Computed values

At the PBEsol ΔSCF on r²SCAN+rVV10 geometries level, a surface Ru atom (bonded to 6 Al and 4 Ru, and to O and C of the adsorbate; 0.1 Å above the adsorbate-free surface's top heavy atom; one of 2 alike) beside intact adsorbed CoCp(CO)2 on clean (110)-oriented RuAl surface (surface concentration Γ = 1.00 nm⁻²) (remark: its lab check passed, but had no case like this) shows a Ru 3d5/2 BE shift from the substrate signal of 0.21 eV.